Calculated properties

CaSb2, (010) film, about 9 Å thick / HSE06+D3(BJ) (remark: doubtful: this k-mesh is coarse for a metal) / work function 3.89 eV
CdHfCl6 in R3 / MACE-MPA-0+D3(BJ) (machine-learned potential) / bulk modulus 13 GPa
CdAl2Se4 in I41/amd, indium on the cadmium site (In_Cd), 1 out of 4 / PBEsol / lattice constant a 7.717 Å / lattice constant c 10.74 Å / mean distance from the doped site to its 4 nearest neighbours 2.625 Å / change in volume per atom 0.989 %
Cd2Mg3ZnO6 in P1 / mBJ / hole mass (harmonic mean over directions) 1.862 m_e
Sc5AlN6 in C2/m / PBEsol (remark: doubtful: it includes the strain energy of another functional's geometry) / formation energy -1.90 eV/atom
NbV2As in Ama2 / PET-OMAD-S (machine-learned potential) / volume 14.1 Å³/atom
CsPbBr2Cl in P4/mmm / LDA / electron effective mass 0.17 m_e
InGa3As3Bi in Amm2 / HSE06 (remark: doubtful: the step to a band edge, which was taken from another method's bands, may not hold here) / theoretical band gap 0.00 eV
MgCu2TiO4 in C2/m, (010) face, 6.1 Å thick layer / PBE / surface energy 0.71 J/m2
W4Ge3Si5 in Pm, neutral silicon vacancy (V_Si) (site 5 of 5), 24-atom supercell, elemental reference states / SevenNet-0 (machine-learned potential) / formation energy 0.78 eV
YScInN3 in P3m1 / PET-OMAD-S+D3(BJ) (machine-learned potential) / volume 12.3 Å³/atom
rock-salt PbTe in Fm-3m, (001) surface, 19.7 Å film / MACE-MPA-0 (machine-learned potential) / surface energy 0.15 J/m2
ScGaO3 in R-3 / PBEsol / lattice constant a 5.165 Å / lattice constant c 13.82 Å / density 5.076 g/cm³ / mean distance to the nearest neighbour 1.969 Å / mean distance from Sc to its 6 nearest neighbours 2.117 Å
Mo2SSe2Te in P3m1 / PBE+D3(BJ) / lattice constant a 3.296 Å / lattice constant c 12.82 Å
Sn2CGe in R3m, neutral Sn vacancy (3-fold site), 28-atom cell / PBE / density of states within about 0.4 eV of the Fermi level 0.286 states/eV per atom
ScSbSTe2 in R3m, two-dimensional structure, number of layers: 3 / PBE+D3(BJ) / mean distance to the nearest neighbour 2.823 Å / height between the outermost atoms 26.14 Å / mean spacing of the layers 9.670 Å
BiSbSe2Te in R3m, two-dimensional structure, number of layers: 2 / PBEsol+D3(BJ) / ionization potential 5.43 eV
Co2NiSi6 in P-3m1, (11-20) face, 7.5 Å thick layer / PBEsol / work function 5.06 eV
TiSnS4 in P2/m / PBE+D3(BJ) / mean spacing of the layers 5.576 Å
In, (111) film, about 9 Å thick, with Sn for the outermost In / PBE (remark: doubtful) / density of states at the Fermi level 0.696 states/eV per atom
Cu3Au-type Cu3Pt / RPBE / theoretical band gap 0.00 eV [experimental value: band gap = 0 eV (ordered L1_2, metallic, no gap)]
AgCuPdSn in Pmn21, (100) face, 6.8 Å thick layer / MS2 / work function 4.66 eV
wurtzite GaN, (10-10) face, 5.6 Å thick layer / HSE06@PBE / theoretical band gap 2.94 eV [experimental value: bulk GaN (hexagonal, P63mc): band gap = 3.4 eV]
GeSi9 in I-4, arsenic on the germanium site (As_Ge), 1 out of 4 / PBEsol / substitution energy 0.37 eV
AlPO4 in P21, (001) face, 9.0 Å thick layer / PBE / mean distance to the nearest neighbour 1.578 Å / shortest distance between two atoms 1.481 Å
HfO2, (100)-oriented film, ~7 Å thick / PBEsol / lattice constant a 3.552 Å / lattice constant b 5.131 Å / mean distance to the nearest neighbour 2.005 Å / height between the outermost atoms 5.669 Å
delta-TiN, hafnium on the titanium site (Hf_Ti), 1 out of 16 / LDA / density of states within about 0.4 eV of the Fermi level 0.399 states/eV per atom
WMoP3As in Cm / PBE / lattice constant a 8.677 Å / lattice constant b 3.218 Å / lattice constant c 7.564 Å
rutile CrO2 in P42/mnm / LDA / density of states within about 0.2 eV of the Fermi level 0.253 states/eV per atom / spin polarisation near the Fermi level 100 % / largest spin moment on one atom 2.190 μB
Co3NiSi8 in Pm-3m, neutral silicon vacancy (V_Si), supercell of 24 atoms / r2SCAN / density of states within about 0.4 eV of the Fermi level 0.347 states/eV per atom
beta-Ge3N4 in P63/m, (0001) face, 4.7 Å thick layer / HSE06@PBE / theoretical band gap 1.25 eV
CoPd in C2/m / PBE / volume 13.3 Å³/atom